DFT results

formula	symmetry	method	remark	E − E(P-4m2) [meV per atom]
ZnCdSe2	P3m1	DFT (PBEsol)	-	14.11
ZnCdTe2	R3m	DFT (PBE)	doubtful: it includes the strain energy of another functional's geometry	6.33
ZrHfS4	P2_1/c	DFT (r2SCAN)	doubtful: it includes the strain energy of another functional's geometry	-164.5
ZrHfO4	I4_1/a	MACE-MPA-0 (machine-learned potential)	-	-0.73
TaAlO4	P2/c	SevenNet-0 (machine-learned potential)	-	-234.3
SnHfO4	I4_1/a	rSCAN	doubtful: it includes the strain energy of another functional's geometry	-23.36
M'-type TaLuO4	-	WC	-	-161.9